DFT results

[r2SCAN] PdSi (palladium monosilicide) in P4/nmm, tetragonal, (001) surface plane, 5.0 Å film (remark: doubtful: it includes the strain energy of another functional's geometry): surface energy = 1.09 J/m2
[r2SCAN] CoNiTe2 in P-3m1, trigonal, antimony atom occupying a tellurium lattice site, 16.7% Sb: density of states within about 0.4 eV of the Fermi level = 0.664 states/eV per atom
[MACE-MPA-0 (machine-learned potential)] Ti2GeO6 in C2: bulk modulus = 19 GPa
[MACE-MPA-0 (machine-learned potential)] ordered Hg0.5Zn0.5Te in R3m, rhombohedral, (11-20) surface plane, 8.9 Å film: surface energy = 0.11 J/m2
[LDA] Si4GeC3 in P-43m, cubic (remark: doubtful): density of states within about 0.4 eV of the Fermi level = 0.097 states/eV per atom
[PET-OMat-S (machine-learned potential)] FeAlF5 in Immm, orthorhombic, (100) surface plane, 7.2 Å film: surface energy = 0.61 J/m2
[PBE] fergusonite YNbO4 in C2/c, (010) surface, 11.1 Å film: ionization energy = 7.11 eV
[r2SCAN] BiSbS3, lead atom occupying a bismuth lattice site in a sheet, 1 in 4 (remark: doubtful: the moment doesn't fit the electron count, so bands are partly filled on this k-mesh): net spin moment of the cell = 0.778 μB, largest spin moment on one atom = 0.101 μB
[PBEsol] HfZrO4 in Cmmm: computed widest gap near the Fermi level = 3.419 eV, computed gap between filled and empty levels = 3.419 eV
[SevenNet-0+D3(BJ) (machine-learned potential)] ScAl2GaO6 in R3, rhombohedral: elastic constant C44 = 98.86 GPa, highest zone-centre vibration of the computed cell = 699.6 cm⁻¹, energy of mixing from Sc3GaO6 and Al3GaO6 in the R3 structure = 22.58 meV/atom
[PBEsol] ordered Sn0.25Ge0.25Si0.5O2 in Cmm2, orthorhombic, neutral germanium-on-silicon antisite defect (site 1 of 2), 24-atom cell: mean outward shift of the defect site's first shell of neighbours = 0.069 Å, largest shift of a host atom = 0.086 Å
[PBEsol+U] MnV2O6 in C2/m, neutral O interstitial, 27-atom cell: net spin moment of the cell = 15 μB, largest spin moment on one atom = 4.527 μB